Computed values

Sr₂AgO₂Br (space group R3̄m), (112̄0) surface, t_film = 6.0 Å by HSE12s -> theoretical minimum direct energy gap 3.267 eV
BaLa₃ (space group R3̄m), (101̄0) surface, t_film = 10.8 Å by r²SCAN -> γ_surf 0.59 J/m^2
Zr₃Pd₂Pt₂As₄ (space group Fmm2) by GGA-PBEsol -> formation energy -0.77 eV atom⁻¹
ordered Sn₀.₅Ge₀.₅Bi₂Te₄, Sb_Bi (site 1 of 2) in a sheet, 12.5% Sb substitution by GGA-PBEsol -> IP 4.90 eV